First-principles data

DFT (PBEsol) gives Ru$_{3}$RhAu$_{4}$ [C222, No. 21] a longitudinal wave velocity of the polycrystalline aggregate of 4.647 km s⁻¹, a shear sound speed (polycrystalline) of 2.229 km s⁻¹ and a θ$_{D}$^el of 302.2 K.
DFT (PBEsol) predicts that TiRu$_{2}$ [Cmmm, No. 65] has a longitudinal wave velocity of the polycrystalline aggregate of 5.914 km s⁻¹, a shear sound speed (polycrystalline) of 2.746 km s⁻¹ and a θ$_{D}$^el of 381.6 K.